{"formula": "bare Ru(0001)", "case": "reaction AlMe3 → AlMe2* + Me* (AlMe3 = trimethylaluminium) at a full inhibitor layer of acetic acid (bound by AcOH → C2H3O2* + ½ H2; 7.6 per nm²), less one molecule per cell,, 1.57 nm² cell, gas at 10 Pa", "xc": "transition-state theory on optB88-vdW//r2SCAN+rVV10", "remark": "not checked against measurements; from a constrained structure, not a true saddle; the product can fall back, so it assumes a further step that takes 1 s; the top may be a constrained point on the way into the layer; with estimated vibrations", "log10 of the net turnover frequency in s⁻¹ at 150 °C, neglecting competing reactions": 2.9, "log10 of the net turnover frequency in s⁻¹ at 250 °C, neglecting competing reactions": 0.7, "log10 of the net turnover frequency in s⁻¹ at 350 °C, neglecting competing reactions": -1.7}
{"formula": "amorphous Si3N4 with 4.3 NH2 and 4.3 NH per nm²", "case": "reaction N-H* + SiMe3(NEt2) → N-SiMe3* + HNEt2 (SiMe3(NEt2) = (diethylamino)trimethylsilane), 1.16 nm² cell, gas at 10 Pa", "xc": "transition-state theory on HSE06-D3(BJ)//r2SCAN+rVV10", "remark": "r2SCAN+rVV10 missed its lab check on sticking probabilities; its edge-sharing tetrahedra may be unusually reactive; one patch of a glass that a learned potential made; the slab has a lower form", "log10 of the net turnover frequency in s⁻¹ at 150 °C, neglecting competing reactions": -11.6, "log10 of the net turnover frequency in s⁻¹ at 250 °C, neglecting competing reactions": -10.0, "log10 of the net turnover frequency in s⁻¹ at 350 °C, neglecting competing reactions": -8.9, "log10 of the net turnover frequency in s⁻¹ at 450 °C, neglecting competing reactions": -8.1}
{"formula": "a-HfO2 slab with 6.7 surface OH per nm²", "case": "reaction [C4H10N]* + HfCl4 → Cl* + [C4H10N]HfCl3 at a full inhibitor layer of butylamine (bound by BuNH2 + OH* → C4H10N* + H2O; 4.2 per nm²), less one molecule per cell,, in-plane cell area 1.19 nm², pressure of the gas 10 Pa", "xc": "transition-state theory on optB88-vdW//r2SCAN+rVV10", "remark": "not checked against measurements; from a constrained structure, not a true saddle; in the adsorbed product the ligand only bridges to the surface; one patch of a glass that a learned potential made; the constraint may raise the top; the products lie above the transition state; with estimated vibrations", "log10 of the net turnover frequency in s⁻¹ at 150 °C, neglecting competing reactions": -2.2, "log10 of the net turnover frequency in s⁻¹ at 250 °C, neglecting competing reactions": 1.9, "log10 of the net turnover frequency in s⁻¹ at 350 °C, neglecting competing reactions": 4.0}
{"formula": "amorphous SiO2 with 4.1 OH per nm²", "case": "reaction O-H* + AlCl3 → O-AlCl2* + HCl at a full inhibitor layer of (dimethylamino)trimethylsilane (bound by SiMe3(NMe2) + H* → SiC3H9* + C2H7N; 2.8 per nm²), 1.45 nm² cell, gas at 10 Pa", "xc": "transition-state theory on optB88-vdW//r2SCAN+rVV10", "remark": "not checked against measurements; one patch of a glass that a learned potential made; the slab has a lower form; with estimated vibrations", "log10 of the net turnover frequency in s⁻¹ at 150 °C, neglecting competing reactions": -4.9, "log10 of the net turnover frequency in s⁻¹ at 250 °C, neglecting competing reactions": -4.1, "log10 of the net turnover frequency in s⁻¹ at 350 °C, neglecting competing reactions": -3.5}
{"formula": "pristine TiN(100)", "case": "reaction MoOCl4 → MoOCl3* + Cl* at a full inhibitor layer of pyridine (bound by pyridine → C5H4N* + ½ H2; 4.5 per nm²), in-plane cell area 1.78 nm², pressure of the gas 10 Pa", "xc": "transition-state theory on optB88-vdW//r2SCAN+rVV10", "remark": "not checked against measurements; a product has no bond to the surface, and might desorb; each molecule is taken to wait as the bound ion; its electronic state is in doubt; the adsorbed precursor is ionized, so this holds only at about one per cell; the product can fall back, so it assumes a further step that takes 1 s; with estimated vibrations", "log10 of the net turnover frequency in s⁻¹ at 250 °C, neglecting competing reactions": -3.7, "log10 of the net turnover frequency in s⁻¹ at 400 °C, neglecting competing reactions": -3.3, "log10 of the net turnover frequency in s⁻¹ at 550 °C, neglecting competing reactions": -3.0}
{"formula": "a-Al2O3 slab with 7.2 surface OH per nm²", "case": "reaction O-[C2H5]* + MoCl5 → O-MoCl4* + [C2H5]Cl at a full inhibitor layer of iodoethane (bound by EtI + H* → C2H5* + HI; 4.5 per nm²), in-plane cell area 1.11 nm², pressure of the gas 10 Pa", "xc": "transition-state theory on rev-vdW-DF2//r2SCAN+rVV10", "remark": "not checked against measurements; from a constrained structure, not a true saddle; one patch of a glass that a learned potential made; the slab has a lower form; with estimated vibrations", "log10 of the net turnover frequency in s⁻¹ at 250 °C, neglecting competing reactions": -20.1, "log10 of the net turnover frequency in s⁻¹ at 400 °C, neglecting competing reactions": -16.2, "log10 of the net turnover frequency in s⁻¹ at 550 °C, neglecting competing reactions": -13.7}
{"formula": "bare W(110)", "case": "reaction [S]* + Ta(NMe2)5 → NMe2* + [S]Ta(NMe2)4 (Ta(NMe2)5 = pentakis(dimethylamido)tantalum) at a full inhibitor layer of butanethiol (bound by BuSH → C4H9* + S* + ½ H2; 2.7 per nm²), 1.48 nm² cell, gas at 10 Pa", "xc": "transition-state theory on rev-vdW-DF2//r2SCAN+rVV10", "remark": "not checked against measurements; with estimated vibrations", "log10 of the net turnover frequency in s⁻¹ at 150 °C, neglecting competing reactions": -35.9, "log10 of the net turnover frequency in s⁻¹ at 250 °C, neglecting competing reactions": -28.6, "log10 of the net turnover frequency in s⁻¹ at 350 °C, neglecting competing reactions": -23.7}
{"formula": "bare copper(111)", "case": "reaction AlMe2(OiPr) → AlMe(OiPr)* + Me* (AlMe2(OiPr) = isopropoxodimethylaluminium) at a full inhibitor layer of butanethiol (bound by BuSH → C4H9S* + ½ H2; 6.1 per nm²), less one molecule per cell,, in-plane cell area 1.48 nm², pressure of the gas 10 Pa", "xc": "transition-state theory on optB88-vdW//r2SCAN+rVV10", "remark": "not checked against measurements; the product can fall back, so it assumes a further step that takes 1 s; with estimated vibrations", "log10 of the net turnover frequency in s⁻¹ at 150 °C, neglecting competing reactions": -9.9, "log10 of the net turnover frequency in s⁻¹ at 250 °C, neglecting competing reactions": -10.8, "log10 of the net turnover frequency in s⁻¹ at 350 °C, neglecting competing reactions": -11.4}
{"formula": "Si(100)-(2×1), with one H on each dimer atom", "case": "reaction [C4H9O3P]H* + Ru(EtCp)2 → [C4H9O3P]Ru(EtCp)* + EtCpH (Ru(EtCp)2 = bis(ethylcyclopentadienyl)ruthenium) at a full inhibitor layer of butylphosphonic acid (bound by BuPO3H2 + H* → PC4H10O3* + H2; 5.1 per nm²), 1.18 nm² cell, gas at 10 Pa", "xc": "transition-state theory on HSE06-D3(BJ)//r2SCAN+rVV10", "remark": "not checked against measurements; from a constrained structure, not a true saddle; the final products' energy is unknown; with estimated vibrations", "log10 of the net turnover frequency in s⁻¹ at 150 °C, neglecting competing reactions": -82.9, "log10 of the net turnover frequency in s⁻¹ at 250 °C, neglecting competing reactions": -67.7, "log10 of the net turnover frequency in s⁻¹ at 350 °C, neglecting competing reactions": -57.3}